Q: What does BLYP give for the (010) surface of NaNO2 (space group Imm2) (13.5 Å film)?
A: The ionization potential (IP) is 5.90 eV.

Task: estimate the PET-OMAD-S (machine-learned potential) result for Pt4AlTlP3I3 (space group No. 156).
Answer: G_Hill 25.41 GPa, VRH Young's modulus 66.77 GPa, c11 115.3 GPa, c12 48.56 GPa, c13 38.53 GPa and c33 73.48 GPa

Q: What does GGA-PBEsol give for H_i^0 in SnGe4Se2Te3 (space group No. 8) (30-atom supercell, elemental reference states)?
A: The formation energy E_f is 1.23 eV.

Q: What does GGA-PBE give for V_Fe^0 in C15 ZrFe2 (space group No. 227) (24-atom host supercell) (remark: doubtful)?
A: The cell spin magnetic moment is 19.47 μ_B.

Task: estimate the revPBE result for a (110)-oriented slab of HfC (hafnium carbide) (approximately 14 Å thick) (remark: doubtful).
Answer: DOS within ~0.2 eV of EF 0.299 states/eV per atom

Task: estimate the GGA-PBEsol result for Sc3In2GaN6 (space group No. 10).
Answer: me* 0.49 m₀

Q: What does DFT-LDA give for N_O in rutile ruthenium dioxide (1 out of 16)?
A: The DOS within ~0.4 eV of EF is 0.660 states/eV per atom.

Task: estimate the B3LYP result for Ge substituting for Sc (9-fold site) in ScSbSeTe2 (space group Cm) (1 in 6).
Answer: maximum local spin moment 0.083 μ_B

Q: What does DFT-LDA give for Bi_Te (next to 1 Mo and 2 W) in W3MoSe4Te4 (space group No. 25) (1 out of 8) (remark: doubtful: it includes the strain energy of another functional's geometry)?
A: The energy of substitution is 1.54 eV.

Task: estimate the DFT-LDA result for HfZrW2O10 (space group P1).
Answer: average distance between Hf and its 6 nearest neighbours 2.083 angstrom

Q: What does r²SCAN give for a (100)-oriented Pb3Sn2SeTe4 surface (space group No. 107) (4.5 Å slab)?
A: The electron affinity χ is 3.55 eV.

Q: What does HSE06@PBE give for a (11-20)-oriented hexagonal zinc sulfide surface (5.7 Å slab)?
A: The calculated energy gap is 3.99 eV.
As measured, bulk ZnS (2H, P63mc) has a band gap of 3.91 eV (2 K, gap at Gamma).